Simulation summary

| compound | system | method | remark | core-level C 1s binding energy (from the vacuum level of the adsorbate-free surface, calibrated to one measured line) [eV] |
|---|---|---|---|---|
| amorphous SiO2 with 4.1 OH per nm² | C atom (in a molecule with no bond to the surface; bonded to 2 H, N and C; one of 4 alike) of intact adsorbed Zr(NEtMe)4, coverage 0.69 per nm² | r²SCAN ΔSCF on r²SCAN+rVV10 geometries | its lab check passed, but had no case like this; one small patch, and a learned potential made the glass; the surface is metastable, as it has a lower form; at best metastable, as a reacted form is lower | 290.92 |